First-principles data

the reaction Si3H8* → SiH3SiH2* + SiH3* on Si-terminated tetragonal WSi2(112) precovered with 4.0 N(CH3)2 per nm², 1.24 nm² cell
functional: harmonic transition-state theory on RPBE//rev-vdW-DF2
remark: the reactant is unbound in this method, so this means little
lg(k_fwd/s⁻¹) at 200 °C: -23.2
lg(k_fwd/s⁻¹) at 300 °C: -17.3
lg(k_fwd/s⁻¹) at 400 °C: -13.2

CH₃OH* → CH₂OH* + H* on Ir(100)
functional: harmonic transition-state theory on r²SCAN+rVV10//rev-vdW-DF2
remark: the same calculation in rev-vdW-DF2 missed its lab check on barriers
lg(k_fwd/s⁻¹) at 200 °C: 8.2
lg(k_fwd/s⁻¹) at 300 °C: 8.8
lg(k_fwd/s⁻¹) at 400 °C: 9.3
log10 k_b (s⁻¹ per site, unit coverages) at 300 °C: 3.4
log₁₀ of the surface reaction probability per collision from the gas phase at 300 °C: -0.2

the reaction Al(CH3CH(CH2)CH3)(EtCp)* → Al(EtCp)* + CH3CH(CH2)CH3* on Al/Ru-terminated RuAl(110)
functional: harmonic transition-state theory on rev-vdW-DF2
remark: this method missed its lab check on barriers; an adsorbate's ring lies on the surface, and has nearly left its metal
lg(k_fwd/s⁻¹) at 200 °C: 6.2
lg(k_fwd/s⁻¹) at 300 °C: 7.3
lg(k_fwd/s⁻¹) at 400 °C: 8.0

NH₃* → NH₂* + H* on Ru(0001) precovered with 9.8 CO/nm², 1.02 nm² cell
functional: harmonic transition-state theory on rev-vdW-DF2
remark: this method missed its lab check on clean surfaces' barriers
lg(k_fwd/s⁻¹) at 200 °C: -2.7
lg(k_fwd/s⁻¹) at 300 °C: 0.1
lg(k_fwd/s⁻¹) at 400 °C: 2.1
log10 k_b (s⁻¹ per site, unit coverages) at 300 °C: 3.2

the reaction SiBrCl* → SiBr* + Cl* on Mo/Si-terminated tetragonal MoSi2(110)
functional: harmonic transition-state theory on RPBE//rev-vdW-DF2
remark: the saddle is mainly another motion than the bond's breaking
lg(k_fwd/s⁻¹) at 200 °C: 8.1
lg(k_fwd/s⁻¹) at 300 °C: 8.9
lg(k_fwd/s⁻¹) at 400 °C: 9.4
log10 k_b (s⁻¹ per site, unit coverages) at 300 °C: 7.3

reaction Co(iPr-dad)2* → Co(iPr-dad)* + iPr-dad* on Co/Si-terminated CoSi2(110), iPr-dad: 1,4-diisopropyl-1,4-diazabutadiene
functional: harmonic transition-state theory on r²SCAN+rVV10//rev-vdW-DF2
remark: the same calculation in rev-vdW-DF2 missed its lab check on barriers
lg(k_fwd/s⁻¹) at 200 °C: 11.4
lg(k_fwd/s⁻¹) at 300 °C: 11.4
lg(k_fwd/s⁻¹) at 400 °C: 11.4
log10 k_b (s⁻¹ per site, unit coverages) at 300 °C: -24.3
log₁₀ of the surface reaction probability per collision from the gas phase at 300 °C: 0.0

the reaction RhCp(CO)2* + O* → RhCp(CO)* + CO2* on Rh(211) precovered with 7.9 O per nm², 1.78 nm² cell
functional: harmonic transition-state theory on RPBE//rev-vdW-DF2
remark: the layer rearranges into a higher form than its reference, and a lower one may exist; an adsorbate's ring lies on the surface, and has nearly left its metal; the barrier may be too low, as DFT didn't follow the whole path; may be too fast, as any rise to the separated fragments isn't counted
log10 of the site-normalized forward rate constant in s⁻¹ at unit coverages, 200 °C: -1.0
log10 of the site-normalized forward rate constant in s⁻¹ at unit coverages, 300 °C: 1.5
log10 of the site-normalized forward rate constant in s⁻¹ at unit coverages, 400 °C: 3.3

transfer of one hydrogen atom from CH₃OH* to the surface, leaving CH₂OH*, on Mo(321) initially covered with 2.4 Cp rings/nm², 1.67 nm² cell
functional: harmonic transition-state theory on optB88-vdW//rev-vdW-DF2
remark: the same calculation in rev-vdW-DF2 missed its lab check on clean surfaces' barriers; the layer has a lower arrangement that the search missed
lg(k_fwd/s⁻¹) at 200 °C: 4.3
lg(k_fwd/s⁻¹) at 300 °C: 5.7
lg(k_fwd/s⁻¹) at 400 °C: 6.6
log10 k_b (s⁻¹ per site, unit coverages) at 300 °C: 3.2

reaction Pt(Cp)* → Pt(cyclo[CCHCHCHCH])* + H* on Pt(111)
functional: harmonic transition-state theory on rev-vdW-DF2
remark: this method missed its lab check on barriers; the barrier may be too low, as DFT didn't follow the whole path
lg(k_fwd/s⁻¹) at 200 °C: 6.8
lg(k_fwd/s⁻¹) at 300 °C: 7.6
lg(k_fwd/s⁻¹) at 400 °C: 8.2

reaction Hf(CH3O)(MeCp)2(NH2)* → Hf(MeCp)2(NH2)* + CH3O* on Hf/N-terminated HfN(100)
functional: harmonic transition-state theory on RPBE//rev-vdW-DF2
lg(k_fwd/s⁻¹) at 200 °C: -0.2
lg(k_fwd/s⁻¹) at 300 °C: 2.1
lg(k_fwd/s⁻¹) at 400 °C: 3.6
log10 k_b (s⁻¹ per site, unit coverages) at 300 °C: 1.8

surface step CH₃NH* → CH₃* + NH* on Al-terminated ZrAl₃(110) with the D0₂₃ structure
functional: harmonic transition-state theory on r²SCAN+rVV10//rev-vdW-DF2
remark: the same calculation in rev-vdW-DF2 missed its lab check on barriers
lg(k_fwd/s⁻¹) at 200 °C: -9.2
lg(k_fwd/s⁻¹) at 300 °C: -5.1
lg(k_fwd/s⁻¹) at 400 °C: -2.3
log10 k_b (s⁻¹ per site, unit coverages) at 300 °C: -8.6

reaction Al(Me-amd)(C2H5)* → Al(Me-amd)* + C2H5* on Al/Cu-terminated η2-CuAl(001) (axes b < c < a), Me-amd: N,N'-dimethylacetamidinate
functional: harmonic transition-state theory on RPBE//rev-vdW-DF2
remark: a much lower path may exist
lg(k_fwd/s⁻¹) at 200 °C: 4.7
lg(k_fwd/s⁻¹) at 300 °C: 6.2
lg(k_fwd/s⁻¹) at 400 °C: 7.3
log10 k_b (s⁻¹ per site, unit coverages) at 300 °C: 13.1

reaction Ti(CH3)2Cp2* + H* → Ti(CH3)Cp2* + CH4* on Si-terminated C49-TiSi2(021) (axes a < c < b)
functional: harmonic transition-state theory on r²SCAN+rVV10//rev-vdW-DF2
remark: the same calculation in rev-vdW-DF2 missed its lab check on barriers; the saddle is only one stage's, and another may be higher; the barrier may be far too high, as the path may not begin at the reactant's lowest pose; DFT didn't follow the whole path
log10 of the site-normalized forward rate constant in s⁻¹ at unit coverages, 200 °C: -2.3
log10 of the site-normalized forward rate constant in s⁻¹ at unit coverages, 300 °C: 0.6
log10 of the site-normalized forward rate constant in s⁻¹ at unit coverages, 400 °C: 2.6
log10 k_b (s⁻¹ per site, unit coverages) at 300 °C: -3.2

elementary step SiCl₄* → SiCl₃* + Cl* on CoSi(100) (Co/Si termination) precovered with 1.9 cyclopentadienyl (Cp) per nm², 1.56 nm² cell
functional: harmonic transition-state theory on RPBE//rev-vdW-DF2
remark: DFT didn't follow the whole path; may be too fast, as any rise to the separated fragments isn't counted; the reactant is unbound in this method, so this means little
lg(k_fwd/s⁻¹) at 200 °C: 5.6
lg(k_fwd/s⁻¹) at 300 °C: 6.8
lg(k_fwd/s⁻¹) at 400 °C: 7.7

AlFI* → AlF* + I* on the Al-terminated NiAl(100) surface
functional: harmonic transition-state theory on rev-vdW-DF2
remark: this method missed its lab check on barriers; the saddle is mainly another motion than the bond's breaking
lg(k_fwd/s⁻¹) at 200 °C: 12.0
lg(k_fwd/s⁻¹) at 300 °C: 12.1
lg(k_fwd/s⁻¹) at 400 °C: 12.1
log10 k_b (s⁻¹ per site, unit coverages) at 300 °C: 6.7

the reaction AlH(CH3)2Cl* + Cu* → AlH(CH3)Cl* + Cu(CH3)* on Al/Cu-terminated θ-CuAl2(101)
functional: harmonic transition-state theory on RPBE//rev-vdW-DF2
remark: a bond is so stretched that an adsorbate may be little more than its pieces; the saddle is only one stage's, and another may be higher; the barrier may be far too high, as the path may not begin at the reactant's lowest pose; DFT didn't follow the whole path
log10 of the site-normalized forward rate constant in s⁻¹ at unit coverages, 200 °C: 2.5
log10 of the site-normalized forward rate constant in s⁻¹ at unit coverages, 300 °C: 4.2
log10 of the site-normalized forward rate constant in s⁻¹ at unit coverages, 400 °C: 5.4